Calculated properties

Within r2SCAN, cristobalite-type boron phosphate (+1% biaxial strain in the (110) plane) (remark: doubtful) is found to have a shortest center-to-vertex distance in the P coordination polyhedron of 1.528 Å and a d_max from P to its first coordination shell of 1.528 Å.